When ZrWC (P3m1) (-0.75% biaxial strain in the (11-20) plane) is calculated with MS2, the D(E) averaged from about 0.2 eV below to about 0.2 eV above E$_F$ is 0.454 states/eV per atom and the mean carrier speed at the Fermi energy is 2.160 10⁵ m/s.
When A15 Cr$_3$Ge is calculated with DFT (PBE), the D(E) averaged from about 0.2 eV below to about 0.2 eV above E$_F$ is 0.772 states/eV per atom and the relative total energy (Pm$\bar{3}$m phase taken as zero) is -268.7 meV per atom.
When unstrained MnAl (τ, P4/mmm) is measured, the ordered moment is 1.94 μB (for Mn). When MnAl (Pm-3m) (on the lattice of MnRh) is calculated with DFT (PBEsol), the D(E) averaged from about 0.2 eV below to about 0.2 eV above E$_F$ is 1.054 states/eV per atom, the mean carrier speed at the Fermi energy is 2.480 10⁵ m/s, the DOS spin polarization near E$_F$ is -69.23 % and the largest local spin magnetic moment μ$_{spin}$ is 1.952 Bohr magnetons.
We ran r2SCAN meta-GGA on Ni2SiGe (P4/mmm) and found that its D(E) averaged from about 0.2 eV below to about 0.2 eV above E$_F$ is 0.442 states/eV per atom.
When CuSn4 (Ccce) (+3% biaxial strain in the (010) plane, other dimensions held) is calculated with DFT (PBEsol) (remark: doubtful), the D(E) averaged from about 0.2 eV below to about 0.2 eV above E$_F$ is 0.522 states/eV per atom.
When orthorhombic Pd$_2$GeSi (Pmc2$_1$) is calculated with DFT (PBE), the D(E) averaged from about 0.2 eV below to about 0.2 eV above E$_F$ is 0.276 states/eV per atom.
We ran PW91 on orthorhombic TiTaWMo (Cmm2) (biaxial ε$_∥$ = -0.8%, (010) plane) and found that its D(E) averaged from about 0.2 eV below to about 0.2 eV above E$_F$ is 1.015 states/eV per atom.
When tetragonal CuAl$_3$ (P4/mmm) is calculated with DFT (PBE), the D(E) averaged from about 0.2 eV below to about 0.2 eV above E$_F$ is 0.299 states/eV per atom, the VRH shear modulus G is 46.33 GPa, the Young's modulus (Voigt–Reuss–Hill average) is 119.2 GPa, the relative total energy (Cmmm phase taken as zero) is -45.17 meV per atom, the transverse elastic wave velocity in the polycrystal is 3.419 km s⁻¹ and the θ$_D$ from elastic constants is 458.9 K.
We ran DFT (PBE) on monoclinic Co$_6$Pd (C2/m) (biaxial ε$_∥$ = -3%, (100) plane) and found that its D(E) averaged from about 0.2 eV below to about 0.2 eV above E$_F$ is 1.040 states/eV per atom, its DOS spin polarization near E$_F$ is -68.93 % and its largest local spin magnetic moment μ$_{spin}$ is 1.722 Bohr magnetons.
We ran r2SCAN meta-GGA on monoclinic HfTi$_3$Si$_4$ (Pm) (+1.2% uniaxial deformation along [001]) and found that its D(E) averaged from about 0.2 eV below to about 0.2 eV above E$_F$ is 0.261 states/eV per atom.
We ran WC on Co3PbN (Pm-3m) and found that its D(E) averaged from about 0.2 eV below to about 0.2 eV above E$_F$ is 0.953 states/eV per atom, its DOS spin polarization near E$_F$ is -23.33 % and its largest local spin magnetic moment μ$_{spin}$ is 0.930 Bohr magnetons.
We ran LAK on orthorhombic TaSiCSn (Pmm2) (5 GPa) and found that its D(E) averaged from about 0.2 eV below to about 0.2 eV above E$_F$ is 0.470 states/eV per atom.
We ran PBE+D3(BJ) on hexagonal MoReS$_2$Te$_2$ (P$\bar{6}$m2) (6 GPa) and found that its D(E) averaged from about 0.2 eV below to about 0.2 eV above E$_F$ is 0.480 states/eV per atom.
When NiCu3 (R-3m) (+2% biaxial strain in the (0001) plane) is calculated with revTPSS, the D(E) averaged from about 0.2 eV below to about 0.2 eV above E$_F$ is 0.521 states/eV per atom and the mean carrier speed at the Fermi energy is 5.375 10⁵ m/s.
Experimentally, unstrained NiO (Fm-3m) has an ordered moment of 1.81 μB (for Ni, neutron diffraction). When rock-salt NiO (biaxial ε$_∥$ = -1%, (001) plane) is calculated with DFT (PBEsol) (remark: not the ground state), the D(E) averaged from about 0.2 eV below to about 0.2 eV above E$_F$ is 0.888 states/eV per atom, the mean carrier speed at the Fermi energy is 3.697 10⁵ m/s, the DOS spin polarization near E$_F$ is -20.84 %, the largest local spin magnetic moment μ$_{spin}$ is 0.874 Bohr magnetons, the strain energy is 1.575 meV per atom and the mean in-plane normal stress in the tension-positive convention is -2.745 GPa.
When orthorhombic Nb$_2$ZrO$_6$ (Immm) (biaxial ε$_∥$ = -2.25%, (001) plane) is calculated with DFT (PBEsol), the D(E) averaged from about 0.2 eV below to about 0.2 eV above E$_F$ is 0.961 states/eV per atom.
When a sheet of Mo4SSeTe6 is calculated with r2SCAN meta-GGA, the D(E) averaged from about 0.2 eV below to about 0.2 eV above E$_F$ is 0.282 states/eV per atom.
When orthorhombic SbNi$_3$ is calculated with SCAN, the D(E) averaged from about 0.2 eV below to about 0.2 eV above E$_F$ is 0.691 states/eV per atom.
When orthorhombic RuNb$_2$WC$_4$ (Pmm2) is calculated with DFT-LDA, the D(E) averaged from about 0.2 eV below to about 0.2 eV above E$_F$ is 0.415 states/eV per atom.
When tetragonal TaWRh$_3$Co$_3$ (P$\bar{4}$m2) is calculated with DFT (PBEsol), the D(E) averaged from about 0.2 eV below to about 0.2 eV above E$_F$ is 0.827 states/eV per atom, the DOS spin polarization near E$_F$ is 2.76 % and the largest local spin magnetic moment μ$_{spin}$ is 0.081 Bohr magnetons.
We ran SCAN on monoclinic Ti$_2$IrPtSi$_4$ (Pm) and found that its D(E) averaged from about 0.2 eV below to about 0.2 eV above E$_F$ is 0.433 states/eV per atom.
We ran vdW-DF-C09 on cubic PtGe (F$\bar{4}$3m) (4 GPa) and found that its D(E) averaged from about 0.2 eV below to about 0.2 eV above E$_F$ is 0.421 states/eV per atom, its mean carrier speed at the Fermi energy is 9.512 10⁵ m/s, its c$_{11}$ is 123.0 GPa, its c$_{12}$ is 138.3 GPa and its c$_{44}$ is -25.52 GPa.
We ran r2SCAN+rVV10 on cubic InCuNiSn (F$\bar{4}$3m) (same cell size and shape as AuCuNiSn) and found that its D(E) averaged from about 0.2 eV below to about 0.2 eV above E$_F$ is 0.452 states/eV per atom, its mean carrier speed at the Fermi energy is 7.363 10⁵ m/s and its largest local spin magnetic moment μ$_{spin}$ is 0.000 Bohr magnetons.
When orthorhombic Ta$_3$Mn$_3$Sb$_2$ (Pmm2) (biaxial ε$_∥$ = -2.4%, (010) plane) is calculated with DFT (PBE), the D(E) averaged from about 0.2 eV below to about 0.2 eV above E$_F$ is 0.648 states/eV per atom, the DOS spin polarization near E$_F$ is 28.01 %, the largest local spin magnetic moment μ$_{spin}$ is 2.256 Bohr magnetons, the strain energy is 21.09 meV per atom and the mean in-plane normal stress in the tension-positive convention is -8.834 GPa.